Simulation summary

Task: estimate the PBEsol ΔSCF on r2SCAN+rVV10 geometries result for a surface Ni atom (bonded to H and 4 Si, and to Si of the adsorbate; 0.2 Å above the adsorbate-free surface's top heavy atom) beside intact adsorbed SiH3 on bare NiSi(010), in the setting Pnma, whose b is the shortest axis (coverage 0.89 per nm²) (remark: its lab check passed, but had no case like this; the thin slab distorts; the surface is metastable, as it has a lower form; its calibration, in a metal, may not carry over; at best metastable, as a reacted form is lower).
Answer: Fermi-referenced Ni 2p3/2 XPS binding energy calibrated to a single measured peak 853.17 eV

Q: What does r2SCAN ΔSCF on r2SCAN+rVV10 geometries give for a surface Ni atom (bonded to 6 Al and 4 Ni, and to S of the adsorbate; 0.1 Å above the adsorbate-free surface's top heavy atom) beside intact adsorbed MeSH on clean (110) surface of NiAl (areal coverage of 1.08 per square nanometer) (remark: its lab check passed, but had no case like this)?
A: The Fermi-referenced Ni 2p3/2 XPS binding energy calibrated to a single measured peak is 852.81 eV, the Ni 2p3/2 core-level shift with respect to the substrate line is -0.06 eV, the ΔBE_initial(Ni 2p3/2) vs. substrate peak is 0.07 eV and the final-state (screening) contribution to the Ni 2p3/2 binding energy shift from the substrate line is -0.13 eV.